1. WAsBr, two-dimensional crystal, +2% in-plane biaxial strain: DFT (PBEsol) (remark: doubtful) CBM depth below vacuum 5.10 eV
2. (11-20)-oriented Cd$_{2}$ZnTe$_{3}$ surface [P3m1], 9.2 Å thick: HSE06@PBE CBM depth below vacuum 3.63 eV
3. Mg2Si [Fm-3m], (110) surface, 6.7 Å film: r2SCAN+D3(BJ) CBM depth below vacuum 4.02 eV
4. Bi$_{3}$SbS$_{2}$TeSe$_{3}$ [Cm], two-dimensional crystal, 2-layer: DFT (LDA) (remark: doubtful) CBM depth below vacuum 5.83 eV
5. Li2HOI [Pnma], (001) surface, 13.0 Å film: HSE06@PBE CBM depth below vacuum 1.71 eV
6. MoSSe [Cm], sheet, 1 layer: PBE+D3(BJ) CBM depth below vacuum 3.96 eV
7. (010)-oriented Sr2PbO4-type Cd$_{2}$SnO$_{4}$ surface, 15.2 Å thick: HSE06@PBE CBM depth below vacuum 5.38 eV
8. (110)-oriented NbN surface [I4$_{1}$md], 9.3 Å thick: DFT (r2SCAN) CBM depth below vacuum 2.50 eV
9. PbSnTe2 [R-3m], (11-20) surface, 9.0 Å film: WC CBM depth below vacuum 3.79 eV
10. InGa3P4 [Cm], (010) surface, 9.8 Å film: PBE+D3(BJ) CBM depth below vacuum 4.26 eV
11. In$_{3}$Se$_{2}$S [Cm], two-dimensional crystal, thickness 1 layer: DFT (LDA) CBM depth below vacuum 4.53 eV
12. (11-20)-oriented α-GeTe surface, 8.3 Å thick: DFT (PBEsol) CBM depth below vacuum 4.09 eV [expt.: GeTe (R3m): electron affinity 4.2 eV (2e+20 carriers per cm³, from Al-Al2O3-GeTe junction, tunnelling)]
13. (001)-oriented orthorhombic perovskite SrHfO$_{3}$ surface [Pnma], 8.6 Å thick: DFT (PBEsol) CBM depth below vacuum 2.22 eV
14. (110)-oriented TiSnS$_{4}$ surface [Imma], 5.0 Å thick: DFT (PBEsol) CBM depth below vacuum 5.29 eV
15. ordered GaSe$_{0.5}$S$_{0.5}$ [P-3m1], two-dimensional crystal, 2-layer: DFT (LDA) CBM depth below vacuum 4.20 eV
16. InGaPAs [R3m], (11-20) surface, 4.1 Å film: DFT (PBE) CBM depth below vacuum 3.62 eV
17. (110)-oriented LaH$_{3}$ surface [Fm-3m], 11.7 Å thick: DFT (PBEsol) CBM depth below vacuum 1.86 eV
18. BiSb3SeSTe4, two-dimensional crystal: TPSS CBM depth below vacuum 4.37 eV
19. SnHfO$_{3}$ [R-3], two-dimensional crystal, thickness 1 layer: DFT (PBE) CBM depth below vacuum 1.80 eV
20. (010)-oriented Ge$_{2}$Sb$_{2}$Te$_{5}$ surface [Cm], 6.1 Å thick: DFT (PBEsol) CBM depth below vacuum 3.77 eV
21. (10-10)-oriented 2H delafossite GaCuO$_{2}$ surface, 5.2 Å thick: HSE06+D3(BJ) CBM depth below vacuum 3.86 eV
22. (100)-oriented ordered Al$_{0.4}$Ga$_{0.6}$P surface [I-4m2], 3.9 Å thick: DFT (PBE) CBM depth below vacuum 3.74 eV
23. CdCl$_{2}$, two-dimensional crystal: HSE06@PBE CBM depth below vacuum 3.51 eV
24. (001)-oriented beta-TaNO surface [P2$_{1}$/c], 7.7 Å thick: DFT (PBEsol) CBM depth below vacuum 5.13 eV
25. (10-10)-oriented 4H-SiC surface [P6$_{3}$mc], 10.7 Å thick hydrogen-passivated film: hybrid DFT (HSE06) CBM depth below vacuum 2.06 eV
26. (001)-oriented ordered Sc$_{0.5}$In$_{0.5}$N surface [I4$_{1}$/amd], 6.8 Å thick: DFT (PBEsol) CBM depth below vacuum 3.78 eV
27. (001)-oriented rutile-type SiO$_{2}$ surface, 5.4 Å thick: HSE06@PBE CBM depth below vacuum 3.08 eV [expt.: SiO2 (amorphous): electron affinity 0.9 eV (300 K, approximate)]
28. BiSbSTe$_{2}$ [R3m], two-dimensional crystal, thickness 1 layer: hybrid DFT (HSE06) (remark: doubtful) CBM depth below vacuum 3.87 eV
29. AlBP2 [P3m1], (11-20) surface, 7.0 Å film: DFT (PBE) CBM depth below vacuum 4.07 eV
30. ordered MoS$_{1.5}$Se$_{0.5}$ [Cm], two-dimensional crystal, thickness 1 layer: rVV10 (remark: doubtful) CBM depth below vacuum 4.35 eV
31. (11-20)-oriented ordered PbS$_{0.5}$Se$_{0.5}$ surface [R-3m], 8.5 Å thick: DFT (LDA) CBM depth below vacuum 3.65 eV
32. (11-20)-oriented Si$_{2}$CGe surface [R3m], 3.6 Å thick: DFT (PBE) CBM depth below vacuum 4.13 eV